Simulation summary

According to transition-state theory on r2SCAN+rVV10, the reaction O-Zr(NEtMe)3* + NH3 → O-Zr(NH2)(NEtMe)2* + HNEtMe (co-reactant's ligand exchange; following O-H* + Zr(NEtMe)4 → O-Zr(NEtMe)3* + HNEtMe; the grafted Zr is bonded to one O and one OH of the surface) on alpha-cristobalite SiO2 (101) surface, single silanol coverage 4.9 /nm² (1.63 nm² surface cell) (remark: this method missed its lab check on barriers; a lower path may exist; the products lie above the transition state) has a log10 of the rate constant of crossing the barrier in s⁻¹ (from the adsorbed state, 300 °C) of 7.4 and a log10 of the rate constant of crossing the barrier in s⁻¹ (from the adsorbed state, 400 °C) of 8.2.

According to transition-state theory on rev-vdW-DF2//r2SCAN+rVV10, the reaction PCl3(g) → PCl2* + Cl* (dissociative adsorption; the two halves go to opposite ends of two neighbouring dimers) at whichever two nearby dimer atoms give the lowest path (bare Si and bare Si) on clean Si(001)-2×1 (2.36 nm² cell) (remark: r2SCAN+rVV10 missed its lab check on barriers) has a log10 of the rate constant of crossing the barrier in s⁻¹ (from the adsorbed state, 800 °C) of 11.4 and a log10 of the rate constant of crossing the barrier in s⁻¹ (from the adsorbed state, 1000 °C) of 11.6.

According to transition-state theory on HSE06-D3(BJ)//r2SCAN+rVV10, the reaction SiH4(g) → SiH3* + H* (dissociative adsorption) at the two atoms of one dimer (bare Si and bare Si) on clean, fully strained Si0.5Ge0.5(001)-2×1, lattice-matched in plane to Si (strain −2.0%) (2.36 nm² surface cell) (remark: r2SCAN+rVV10 missed its lab check on barriers; one random arrangement of the alloy) has a log10 of the rate constant of crossing the barrier in s⁻¹ (from the adsorbed state, 800 °C) of 10.1 and a log10 of the rate constant of crossing the barrier in s⁻¹ (from the adsorbed state, 1000 °C) of 10.5.

According to transition-state theory on r2SCAN+rVV10, the etch step (*Ge)2GeCl2 + Cl(g) → (*Ge)GeCl3 + *Ge• (Cl• breaking the Ge-Ge back bond; once the site has reacted with 1 Cl2) on Ge(100)-(2×1), with one Cl on each dimer atom (1.28 nm² cell) (remark: this method missed its lab check on barriers; includes the strain of a crowded layer; semilocal DFT tends to lower or remove radicals' barriers; the path was followed in a higher electronic state) has a log10 of the rate constant of crossing the barrier in s⁻¹ (from the adsorbed state, 25 °C) of 9.7, a log10 of the rate constant of crossing the barrier in s⁻¹ (from the adsorbed state, 250 °C) of 10.5 and a log10 of the rate constant of crossing the barrier in s⁻¹ (from the adsorbed state, 600 °C) of 11.0.

According to transition-state theory on HSE06-D3(BJ)//r2SCAN+rVV10, the reaction N-H* + SiH3(NMe2) → N-SiH3* + HNMe2 (first ligand exchange) on NH2/NH-terminated β-Si3N4(0001) (6.0 and 6.0 nm⁻², respectively) (1.50 nm² supercell) (remark: r2SCAN+rVV10 missed its lab check on barriers) has a log10 of the rate constant of crossing the barrier in s⁻¹ (from the adsorbed state, 300 °C) of 2.8 and a log10 of the rate constant of crossing the barrier in s⁻¹ (from the adsorbed state, 400 °C) of 4.1.

At the transition-state theory on HSE06-D3(BJ)//r2SCAN+rVV10 level, the reaction O-H* + O-GaEt2* → (O)2GaEt* + C2H6 (later ligand exchange; following O-H* + GaEt3 → O-GaEt2* + C2H6; the grafted Ga is bonded to one O and one OH of the surface) on wurtzite ZnO(0001) with a bridging hydroxyl coverage of 5.6 OH/nm² (1.08 nm² surface cell) (remark: r2SCAN+rVV10 missed its lab check on barriers; may be largely strain; the polar slab has an unscreened field) shows a log10 of the rate constant of crossing the barrier in s⁻¹ (100 °C) of -4.3, a log10 of the rate constant of crossing the barrier in s⁻¹ (200 °C) of -0.7, a log10 of the rate constant of crossing the barrier in s⁻¹ (300 °C) of 1.7 and a log10 of the rate constant of crossing the barrier in s⁻¹ (400 °C) of 3.3.